First-principles data

The V_Se× defect (next to 1 Cd and 3 Mg) in Mg₂Cd₄S₃Se₃ [P3m1] (48-atom simulation cell) was studied in PBEsol, where its calculated max. energy gap near E_F equals 1.034 eV and its calculated energy separation between the highest filled and lowest empty states equals 1.034 eV.
Within r2SCAN50, the N_O defect (next to 2 Bi and 1 In) in InBiO₄ [P2/c] (1 of 16 replaced) is found to have a calculated max. energy gap near E_F of 3.574 eV, a calculated energy separation between the highest filled and lowest empty states of 3.574 eV, a cell spin magnetic moment of 1 μ_B and a maximum local spin moment of 0.729 μ_B.
Within r2SCAN, the Nᵢ× defect in La₃Si₂N₃O₄ [I4̄m2] (60-atom simulation cell) is found to have a calculated max. energy gap near E_F of 1.017 eV and a calculated energy separation between the highest filled and lowest empty states of 1.017 eV.
Within r2SCAN+D4, a neutral Ba vacancy in Cs2BaI4 [C2/m] (28-atom cell) is found to have a calculated max. energy gap near E_F of 2.413 eV and a calculated energy separation between the highest filled and lowest empty states of 1.231 eV.